With PBEsol, we obtain for orthorhombic MoWO$_5$(010) in Amm2, orthorhombic (3.7 Å film) a surface energy of 0.6 J/m².
Calculations on the (010) facet of scotlandite (PbSO$_3$) (8.0 Å film) with MACE-MPA-0 (machine-learned potential) yield a surface energy of 0.3 J/m².
With LDA, we obtain for orthorhombic LiAgS(100) in Cmcm, orthorhombic (6.8 Å film) a surface energy of 0.5 J/m².
With PBEsol, we obtain for the (100) surface of NiSi2 in I4/mcm (8.2 Å film) a surface energy of 1.5 J/m².
With SevenNet-l3i5 (machine-learned potential), we obtain for the (11-20) surface of MgHgSeTe in R3m (8.9 Å film) a surface energy of 0.2 J/m².
Calculations on tetragonal BiCuOTe(100) in P4/nmm, tetragonal (8.0 Å film) with PBEsol yield a surface energy of 0.4 J/m².
Calculations on the (100) surface of TiGeSi in Fdd2 (6.1 Å film) with r2SCAN (remark: doubtful: it includes the strain energy of another functional's geometry) yield a surface energy of 1.9 J/m².
Calculations on a (010)-oriented surface of VCrAs2 in Pmc2_1 (slab thickness = 6.2 Å) with MACE-MPA-0 (machine-learned potential) yield a surface energy of 1.6 J/m².
With PBE, we obtain for the (010) surface of Na2Au2PbGe in Cm (9.3 Å film) a surface energy of 0.5 J/m².
With PBEsol, we obtain for rhombohedral Al$_3$GaP$_3$As(11-20) in R3m, rhombohedral (9.7 Å film) (remark: doubtful: it includes the strain energy of another functional's geometry) a surface energy of 0.9 J/m².
With PBE, we obtain for monoclinic Al$_4$GeO$_8$(001) in C2/m, monoclinic (15.2 Å film) a surface energy of 1.4 J/m².
Calculations on the (110) surface of LiPS3 in C2/m (22.5 Å film) with PBE yield a surface energy of 0.0 J/m².
With PET-MAD-S 1.6 (machine-learned potential), we obtain for the (100) surface of Ti4CN in I-4m2 (8.3 Å film) a surface energy of 2.2 J/m².
Calculations on the (010) surface of LiGaS2 in Pna21 (15.8 Å film) with PBEsol yield a surface energy of 0.5 J/m².
Calculations on the (10-10) surface of PbCa2F6 in P-3m1 (13.7 Å film) with r2SCAN+rVV10+SOC (remark: doubtful: it includes the strain energy of another functional's geometry) yield a surface energy of 0.8 J/m².
With PET-OMAD-S (machine-learned potential), we obtain for orthorhombic PtGe(100) (11.5 Å film) a surface energy of 1.5 J/m².
Calculations on orthorhombic Al$_2$GaAs$_3$(001) in Immm, orthorhombic (5.6 Å film) with PBEsol yield a surface energy of 1.1 J/m².
Calculations on hexagonal TaN(11-20) in P-6m2, hexagonal (4.4 Å film) with LDA (VWN) (remark: doubtful: it includes the strain energy of another functional's geometry) yield a surface energy of 3.7 J/m².
Calculations on the (110) surface of Na2BrCl in P4/mmm (8.7 Å film) with PBEsol yield a surface energy of 0.1 J/m².
With LDA, we obtain for the (001) surface of Ta2VC3 in Immm (13.7 Å film) a surface energy of 4.0 J/m².
Calculations on monoclinic In$_2$O$_3$(001) in C2/c, monoclinic (10.6 Å film) with PBEsol yield a surface energy of 0.9 J/m².
Calculations on MnP-type NiSi(100) in Pnma, orthorhombic (5.1 Å film) with SevenNet-l3i5 (machine-learned potential) yield a surface energy of 2.0 J/m².
With PET-OMAD-S (machine-learned potential), we obtain for the (001) surface of HfSnO4 in P21/c (10.7 Å film) a surface energy of 1.5 J/m².
With LDA, we obtain for the (100) surface of TiSiO4 in Cmmm (15.7 Å film) a surface energy of 1.1 J/m².
With non-SCC DFTB (tight binding), we obtain for the (11-20) surface of SiC in R-3m (6.1 Å film) a surface energy of 2.3 J/m². When SiC (phase not stated) is measured, the mean surface energy is 2.8 J/m² (ceramic).
With PET-OMat-S (machine-learned potential), we obtain for rhombohedral AlGaO$_3$(11-20) in R3c, rhombohedral (4.9 Å film) a surface energy of 1.5 J/m².
With r2SCAN, we obtain for the (110) surface of LaSO in Cmce (8.1 Å film) a surface energy of 1.0 J/m².
With MACE-MPA-0 (machine-learned potential), we obtain for the (100) surface of WMo3C4 in Imm2 (7.2 Å film) a surface energy of 3.4 J/m².
Calculations on theta-CuAl$_2$(101) in I4/mcm, tetragonal (3.8 Å film) with r2SCAN yield a surface energy of 1.3 J/m².
With PET-MAD-S 1.6+D3(BJ) (machine-learned potential), we obtain for monoclinic Ga$_2$BaAs$_2$(010) in P2$_1$/c, monoclinic (5.1 Å film) a surface energy of 0.8 J/m².
Calculations on the (100) surface of CoFe in Cmmm (7.1 Å film) with SevenNet-0 (machine-learned potential) yield a surface energy of 2.6 J/m².
Calculations on orthorhombic SnNi$_3$(100) in Pmmn, orthorhombic (8.4 Å film) with LDA (remark: doubtful: it includes the strain energy of another functional's geometry) yield a surface energy of 2.0 J/m².